Computed values

HSE06 on r2SCAN geometries predicts that a Ga atom (bonded to 5 O; 3.99 Å from the defect) at an O vacancy holding two H (charge 0; as two H on metals; the missing O was bonded to 1 Ga and 3 Zn; nearest metals Zn at 1.7 Å, Zn at 1.9 Å, Zn at 2.5 Å, Ga at 3.1 Å and In at 3.4 Å) in amorphous-phase InGaZnO4 (remark: such values missed their lab check; a learned potential made the glass) has a C_Q (e²qQ/h) of ⁷¹Ga of 11.7 MHz.

LAK on r2SCAN geometries gives a Ga atom (bonded to 4 O; 3.89 Å from the defect) at an O vacancy holding one H (charge +1; as H on metal; the missing O was bonded to 1 In, 2 Ga and 1 Zn; nearest metals Ga at 1.8 Å, Ga at 2.1 Å, In at 2.2 Å, Zn at 2.4 Å and Zn at 3.6 Å) in amorphous In-Ga-Zn oxide (In:Ga:Zn = 1:2:1) (remark: such values missed their lab check; a learned potential made the glass; the sign means little, as η is near 1) a C_Q (e²qQ/h) of ⁷¹Ga of -8.9 MHz.

r2SCAN with semicore states gives a Ga atom (bonded to 5 O at 1.90 to 1.99 Å) (the lower in coupling of 2 such) in amorphous Ga-Zn oxide (Ga:Zn = 5:1) (defect-free, quenched sample 2) (remark: such values missed their lab check; a learned potential made the glass) a C_Q (e²qQ/h) of ⁷¹Ga of -15.4 MHz.

r2SCAN predicts that a Ga atom (bonded to 6 O at 1.90 to 2.24 Å) in amorphous Ga2O3 (defect-free, quenched sample 2) (remark: such values missed their lab check; a learned potential made the glass) has a C_Q (e²qQ/h) of ⁷¹Ga of -13.6 MHz and a η_Q of 0.77.

HSE06 on r2SCAN geometries predicts that a Ga atom (bonded to 5 O; 3.55 Å from the defect) at interstitial H (charge -1; as a hydroxyl; nearest metals Ga at 2.4 Å, Ga at 2.7 Å, In at 2.7 Å, Ga at 2.9 Å and Ga at 3.6 Å) in a-InGaO (In:Ga = 1:5) (remark: such values missed their lab check; a learned potential made the glass; metals trap two of the electrons, and in HSE06 such forms are almost never as stable as charge +1; includes a lasting rearrangement of the glass) has a C_Q (e²qQ/h) of ⁷¹Ga of -11.0 MHz.

LAK on r2SCAN geometries predicts that a Ga atom (bonded to 5 O at 1.80 to 2.14 Å) in amorphous In-Ga-Zn-O (In:Ga:Zn = 2:1:1) (no defects, quench #2) (remark: such values missed their lab check; a learned potential made the glass) has a C_Q (e²qQ/h) of ⁷¹Ga of 16.6 MHz.

r2SCAN gives a Ga atom (bonded to 4 O; 3.72 Å from the defect) at interstitial H (charge -1; as H on metal; nearest metals Zn at 1.6 Å, Ga at 1.8 Å, Zn at 2.8 Å, Zn at 2.9 Å and Ga at 2.9 Å) in amorphous In-Ga-Zn-O (In:Ga:Zn = 1:3:2) (remark: such values missed their lab check; a learned potential made the glass; usually not the lowest form at this charge) a C_Q (e²qQ/h) of ⁷¹Ga of -13.3 MHz and a η_Q of 0.85.